First-principles data

crystal	system	functional	remark	result
bare α-Al2O3(0001)	surface O atom (bonded to 2 Al, and to Si of the adsorbate; 0.1 Å above the adsorbate-free surface's top heavy atom; one of 3 alike) beside reacted SiBr4 (split into Br3Si (on Al and O) and Br (on Al)), coverage 0.73 per nm²	r²SCAN ΔSCF on r²SCAN+rVV10 geometries	its lab check passed, but had no case like this; other products may be lower	O 1s BE (vs. E_vac of the adsorbate-free surface, one-point calibration to experiment) 536.83 eV; ΔBE(O 1s) vs. the substrate peak 1.50 eV; initial-state contribution to the O 1s core-level shift relative to the substrate peak 1.46 eV; O 1s core-level shift from the substrate line (final-state part only) 0.04 eV
am-SiO2 with a surface OH concentration of 4.1 per nm²	O atom (in C6H15O3Si; bonded to C and Si; accepting an H bond from O) of the adsorbed product of the step O-H* + Si(OEt)4 → O-Si(OEt)3* + EtOH, coverage 0.69 per nm²	PBEsol ΔSCF on r²SCAN+rVV10 geometries	its lab check passed, but had no case like this; one small patch, and a learned potential made the glass; the surface is metastable, as it has a lower form; the product may have lower forms	O 1s BE (vs. E_vac of the adsorbate-free surface, one-point calibration to experiment) 538.23 eV; ΔBE(O 1s) vs. the substrate peak 0.07 eV
chlorinated monoclinic HfO2(-111), with 2.3 terminal Cl and 6.9 bridging Cl per nm²	surface O atom (bonded to 4 Hf; 3.1 Å below the surface's top heavy atom; one of 3 alike)	PBEsol ΔSCF on r²SCAN+rVV10 geometries	its lab check passed, but had no case like this	EB(O 1s) (E_vac = 0, calibrated to one experimental line) 537.05 eV; ΔBE(O 1s) vs. the substrate peak -0.01 eV
p(2×1)-O/Mo(110) (0.5 ML, threefold hollow)	surface O atom (bonded to 3 Mo, and to Si of the adsorbate; 0.3 Å above the adsorbate-free surface's top heavy atom) beside reacted SiH2Cl2 (split into ClH2Si (on O) and Cl (on Mo)), coverage 0.89 per nm²	PBEsol ΔSCF on r²SCAN+rVV10 geometries	its lab check passed, but had no case like this; other products may be lower	oxygen 1s electron binding energy below the Fermi level after calibration against a single experimental peak 531.99 eV
hydroxyl-terminated wurtzite ZnO(0001) with bridging OH at a surface density of 5.6 nm⁻²	surface O atom (bonded to H and Zn; accepting an H bond from O; 0.6 Å above the adsorbate-free surface's top heavy atom) beside the adsorbed product of the step O-H* + HfCl4 → O-HfCl3* + HCl, coverage 0.92 per nm²	HSE06 ΔSCF on r²SCAN+rVV10 geometries	its lab check passed, but had no case like this; the slab has an unscreened polarization field; the slab's own field lowers the top's lines by roughly 0.2 eV against the substrate's; the product may have lower forms	O 1s BE (vs. E_vac of the adsorbate-free surface, one-point calibration to experiment) 533.91 eV; ΔBE(O 1s) vs. the substrate peak 0.80 eV